Simulation summary

CePt4In (F-43m); r²SCAN (remark: metallic, and in good metals electrons carry most of the heat); Pugh ratio (K/G) 2.64; longitudinal sound velocity 4.15 km s⁻¹; sound velocity v$_{T}$ (shear mode) 2.08 km s⁻¹; v$_{m}$ 2.34 km s⁻¹; Debye temperature θ$_{D}$ 263 K; κ$_{ph}$,min 0.66 W/m-K
C$_{8}$H$_{10}$CuN$_{4}$O$_{6}$ (P$\bar{1}$, triclinic); r2SCAN+rVV10; formation energy -0.5 eV/atom
Sc$_{3}$HfZr$_{2}$N$_{6}$ (C2/m, monoclinic); r²SCAN; ħω_p (intraband, unscreened) 6.35 eV; minimum Drude plasma frequency over polarization directions 6.25 eV; lowest plasmon energy 2.43 eV; extent of the optically clear region above the plasmon energy 0.40 eV; quasi-static Q$_{LSPR}$ (−ε$_{1}$/ε$_{2}$) at 633 nm 4.6; total solar absorptance of an opaque surface 29 %
Ca3EuCl4F4 (P4mm); r²SCAN; spontaneous magnetization 0.38 T
RbTl$_{2}$MoF$_{6}$ (P2$_{1}$/c, monoclinic); r2SCAN+U; Mo-projected spin moment magnitude from a calculation with spin-orbit coupling 1.76 Bohr magnetons; total m$_{s}$ (with SOC) 3.00 μB per formula unit
Hf3B3C (Cmcm); r²SCAN; electronic density of states N(E$_{F}$) with SO coupling 0.25 per eV per atom; spin-orbit-corrected cohesive energy E$_{coh}$ 7.31 eV/atom
Ba4Fe2PtO10 (Cmce); r2SCAN+U; C$_{11}$ 183 GPa; C$_{12}$ 72.6 GPa; C$_{13}$ 56.5 GPa; C$_{22}$ 171 GPa; C$_{23}$ 81.0 GPa; C$_{33}$ 151 GPa
C$_{13}$H$_{14}$ClNO$_{2}$S$_{2}$ (P2$_{1}$, monoclinic); r2SCAN+rVV10; magnitude of e²qQ/h at the Cl site 67.6 MHz; highest nuclear quadrupole resonance frequency of chlorine 33.9 MHz
C$_{5}$H$_{4}$O$_{4}$N$_{2}$ (P2$_{1}$, monoclinic); r2SCAN+SOC; magnitude of the valence-band spin splitting 0.00 meV; spin splitting of the conduction band 0.00 meV
GeIrO$_{4}$ (Cmmm, orthorhombic); r²SCAN; shear modulus μ 116 GPa; E 303 GPa; Poisson's ratio ν 0.31; ρ 9.02 g/cm3; bulk modulus 264 GPa; A^U 2.3
C11H18F3NO3 (P21/m); r2SCAN+rVV10; mean atomic volume 9 Å3/atom
NbFe$_{4}$Ir (F$\bar{4}$3m, cubic); r²SCAN; Re ε$_{r}$ at 633 nm wavelength 2.3; absorptive part ε$_{2}$ of the complex permittivity for 633 nm light 34
Zn$_{3}$(VO)$_{2}$(PO$_{4}$)$_{4}$ (Fmm2, orthorhombic); r²SCAN; electron occupation of the 3d subshell per zinc atom 9.9; mean energy of the filled zinc 3d states measured from the valence band edge -3.90 eV; electron occupation of the 3d subshell per vanadium atom 2.9; mean energy of the filled vanadium 3d states measured from the valence band edge -3.86 eV; electron occupation of the 3p subshell per phosphorus atom 1.0; mean energy of the filled phosphorus 3p states measured from the valence band edge -5.14 eV
niobium triselenide (NbSe$_{3}$) (P2$_{1}$/m, monoclinic); r2SCAN+rVV10; g(E$_{F}$) 0.18 per eV per atom
MgPtO2 (Cmmm); r²SCAN; orbital-resolved DOS at E$_{F}$ for Pt 5d (eV⁻¹ per Pt atom) 0.93; orbital-resolved DOS at E$_{F}$ for O 2p (eV⁻¹ per O atom) 0.25
Ta$_{3}$VRu$_{2}$ (Cmmm, orthorhombic); r²SCAN; volume-normalised absorption cross-section of a small spherical particle in water over 400–700 nm 9.9 μm²/μm³; volume-normalised absorption cross-section of a small spherical particle in water over 700–1350 nm 3.0 μm²/μm³